Simulation summary

r²SCAN shifted to the HSE06 gap gives tetragonal strontium copper fluoride (SrCu$_{2}$F$_{11}$) (I4/mcm, tetragonal) an ordinary index n$_{o}$ at 589 nm (E ⊥ c) of 2.45 and a real part of the refractive index for E ∥ c at 589 nm of 1.82. DFT (r2SCAN) gives orthorhombic Sr-Zn-Ga compound Sr$_{3}$Zn$_{3}$Ga$_{2}$ (Cmcm, orthorhombic) a ρλ along the worst axis of 47.2 ×10⁻¹⁶ Ω m². r²SCAN+U shifted to the HSE06 gap gives CrSn(BO3)2 (P-1) a RI (long-wavelength limit) of 1.82, a high-frequency dielectric constant of 3.32, a refractive index at a wavelength of 589 nm of 1.86, an optical birefringence (λ → ∞) of 0.094, an optical anisotropy Δn (589 nm) of 0.109 and an Abbe number (ν$_{d}$) of 30. DFT (r2SCAN) predicts that orthorhombic Sc$_{4}$CSe$_{2}$ (Cmmm, orthorhombic) has a spectral reflectance R(λ) at 450 nm of 28 %, a spectral reflectance R(λ) at 550 nm of 29 %, a spectral reflectance R(λ) at 633 nm of 33 % and a spectral reflectance R(λ) at 650 nm of 35 %.